DFT results

hexagonal BaAgSb(11-20)/orthorhombic Sr₃P₄(100) by r2SCAN+rVV10 with HSE06 band edges => valence offset (film less substrate) 1.60 eV, conduction offset (film less substrate) 0.45 eV
palmierite-type Ba₃V₂O₈(01-12)/tetragonal AlInP₂(100) [zincblende (110)] by r2SCAN+rVV10 with HSE06 band edges => valence offset (film less substrate) -3.30 eV, conduction offset (film less substrate) -0.14 eV